SnBaK2I6 (R3), rubidium-for-potassium substitution (site 1 of 2), 1 in 6 | DFT-PBEsol | energy of substitution -0.05 eV
fcc copper, bismuth on a lattice site, 1 in 27 | r2SCAN+SOC (remark: doubtful: it includes the strain energy of another functional's geometry) | energy of substitution 2.11 eV
AuRb2Cl (R-3m), selenium-for-chlorine substitution, 1 in 7 | r2SCAN+D4 | energy of substitution 3.32 eV
Zn5STe4 (Cm), iodine-for-tellurium substitution (site 2 of 2), 1 in 12 | DFT-PBEsol | energy of substitution 0.99 eV
Si2CN4 (Pc), iron-for-silicon substitution, 1 in 8 | DFT-PBEsol (remark: doubtful: it relaxed to a cell whose proportions differ from the given one's by over 8%) | energy of substitution 4.98 eV
Sc2In3GaN6 (Cm), O substituting for N (site 6 of 6), 1 in 24 | hybrid DFT (HSE06) (remark: doubtful: it includes the strain energy of another functional's geometry) | energy of substitution -1.80 eV
Cu5Se2O (P21/m), phosphorus-for-selenium substitution, 1 in 8 | DFT-PBEsol | energy of substitution 0.30 eV
ZrSiO4 (zirconium orthosilicate) (I41/amd), arsenic-for-silicon substitution, 1 in 6 | PET-OMat-S (machine-learned potential) | energy of substitution 5.93 eV
Zr2BiNaO6 (R3), sulfur-for-oxygen substitution (4-fold site), 1 in 18 | r2SCAN+D3(BJ) | energy of substitution 2.79 eV
Si4C3Ge (Amm2), phosphorus-for-germanium substitution, 1 in 4 | DFT-PBEsol | energy of substitution -1.50 eV
Ga8N5P3 (P3m1), Se substituting for N (site 1 of 5), 1 in 15 | mBEEF (remark: doubtful: it includes the strain energy of another functional's geometry) | energy of substitution 0.79 eV
B2 iron monoaluminide, osmium-for-iron substitution, 1 in 16 | MACE-MPA-0 (machine-learned potential) | energy of substitution 0.02 eV